[r²SCAN+rVV10] Cl-exchanged α-cristobalite SiO2(101) (initially 4.9 single silanols per nm², 2.5 OH per nm² replaced by Cl), periodic surface cell, 1.63 nm² in area: back-bond scission count per cell = 0.0
[r²SCAN+rVV10] hydroxylated wurtzite ZnO(0001), with 5.6 bridging OH per nm², after replacing 1.8 OH per nm² by F, 1.08 nm² cell (remark: the polar slab has an unscreened field): back-bond scission count per cell = 0.0
[r²SCAN+rVV10] initially bare bixbyite In2O3(111), after replacing 6.8 O per nm² by S, periodic surface cell, 1.78 nm² in area: back-bond scission count per cell = 0.0
[r²SCAN+rVV10] initially bare CoSi2(111), ending in a Si-Co-Si trilayer, after adsorbing 16.4 F per nm², 1.10 nm² cell (remark: a rebuilt layer, which a real surface needn't reach; r2SCAN+rVV10's magnetism here may be an artefact): back-bond scission count per cell = 16
[r²SCAN+rVV10] Cl-capped Si(100)-(2×1) dimer surface, one Cl per dimer atom, after F substitution of 5.1 Cl per square nanometre, periodic surface cell, 1.18 nm² in area: back-bond scission count per cell = 0.0
[r²SCAN+rVV10] pristine GaN(10-10) after adsorption of 3.0 HF/nm², periodic surface cell, 0.99 nm² in area: back-bond scission count per cell = 0.0
[r²SCAN+rVV10] Ni(110) surface carrying 17.7 adsorbed hydrogen atoms per nm², with no termination before adsorption, periodic surface cell, 0.68 nm² in area (remark: its electronic state is in doubt): back-bond scission count per cell = 0.0
[r²SCAN+rVV10] hydroxylated m-HfO2(-111) (2.3 nm⁻² terminal OH, 2.3 nm⁻² bridging OH) with 0.8 nm⁻² adsorbed HCl, periodic surface cell, 1.31 nm² in area: back-bond scission count per cell = 0.0
[r²SCAN+rVV10] Al(111) surface carrying 3.6 adsorbed chlorine atoms per nm², with no termination before adsorption, periodic surface cell, 0.83 nm² in area (remark: a rebuilt layer, which a real surface needn't reach): back-bond scission count per cell = 7
[r²SCAN+rVV10] initially bare amorphous InGaZnO4, after replacing 0.9 O per nm² by 2 F each, 1.16 nm² cell (remark: one patch of a glass that a learned potential made): back-bond scission count per cell = 0.0
[r²SCAN+rVV10] Ru(0001) surface carrying 5.3 adsorbed hydrogen atoms per nm², with no termination before adsorption, periodic surface cell, 0.76 nm² in area: back-bond scission count per cell = 0.0
[r²SCAN+rVV10] hydroxylated anatase TiO2(001) with 4.7 terminal OH/nm² after adsorption of 4.7 HCl/nm², periodic surface cell, 1.28 nm² in area: back-bond scission count per cell = 0.0
[r²SCAN+rVV10] a rearranged form of fluorinated β-Ga2O3(010), with terminal F and bridging F, after replacing 0.7 O per nm² by 2 F each, 1.37 nm² cell: back-bond scission count per cell = 0.0
[r²SCAN+rVV10] F-covered RuAl(110) at a coverage of 16.0 F atoms/nm², starting from the clean surface, periodic surface cell, 1.00 nm² in area (remark: a rebuilt layer, which a real surface needn't reach; r2SCAN+rVV10's magnetism here may be an artefact): back-bond scission count per cell = 36
[r²SCAN+rVV10] initially clean monoclinic ZrO2(-111) with 10.5 O per nm² each replaced by 2 F, periodic surface cell, 1.33 nm² in area (remark: a rebuilt layer, which a real surface needn't reach): back-bond scission count per cell = 3
[r²SCAN+rVV10] 2D MoS2 (one monolayer thick) after uptake of 2.9 F atoms per nm², periodic surface cell, 1.40 nm² in area (remark: a rebuilt layer, which a real surface needn't reach; its electronic state is in doubt): back-bond scission count per cell = 6
[r²SCAN+rVV10] Mo(110) surface carrying 4.8 adsorbed hydrogen atoms per nm², with no termination before adsorption, periodic surface cell, 0.84 nm² in area: back-bond scission count per cell = 0.0
[r²SCAN+rVV10] hydroxylated rutile SnO2(110), with 4.7 terminal OH and 4.7 bridging OH per nm², after replacing 7.0 OH per nm² by Cl, 1.29 nm² cell (remark: sensitive to the slab's thickness): back-bond scission count per cell = 0.0
[r²SCAN+rVV10] initially bare NiAl(110), after adsorbing 1.1 H per nm², 0.92 nm² cell: back-bond scission count per cell = 0.0
[r²SCAN+rVV10] 4H-SiC(0001), with one H on each top Si atom, after adsorbing 2.0 HCl per nm², 0.98 nm² cell (remark: a rebuilt layer, which a real surface needn't reach; on the hexagonally stacked one of this polytype's two terraces): back-bond scission count per cell = 3
[r²SCAN+rVV10] Cl-covered InP(110) at a coverage of 12.2 Cl atoms/nm², starting from the clean surface, periodic surface cell, 1.47 nm² in area (remark: a rebuilt layer, which a real surface needn't reach): back-bond scission count per cell = 16
[r²SCAN+rVV10] rearranged OH-terminated amorphous Ta2O5 after adsorption of 3.1 HF/nm², periodic surface cell, 1.27 nm² in area (remark: one patch of a glass that a learned potential made): back-bond scission count per cell = 0.0
[r²SCAN+rVV10] β-Si3N4(10-10) after exchange of 2.3 N/nm² for F at a F:N ratio of 3:1, starting from the bare surface, periodic surface cell, 1.32 nm² in area (remark: a rebuilt layer, which a real surface needn't reach): back-bond scission count per cell = 3
[r²SCAN+rVV10] pristine AlN(10-10) after adsorption of 6.5 HF/nm², periodic surface cell, 0.93 nm² in area: back-bond scission count per cell = 0.0